Simulation summary

Task: estimate the DFT (PBEsol) result for V2MoMn (Fm-3m).
Answer: wavenumber of the lowest-lying optical phonon at the Brillouin zone centre (negative if imaginary) 251.1 cm^-1

Task: estimate the DFT (PBEsol) result for Mg2CrAl3S8 (R-3m).
Answer: maximum site-projected spin moment 2.662 Bohr magnetons

Task: estimate the r2SCAN meta-GGA result for TaFe2Pt(100) (I-4m2) (thickness t = 3.7 Å).
Answer: electron work function 4.34 eV

Q: What does r2SCAN meta-GGA give for Co5Cu2(100) (Immm) (thickness t = 3.7 Å)?
A: The net magnetization is 1.42 Bohr magnetons per atom.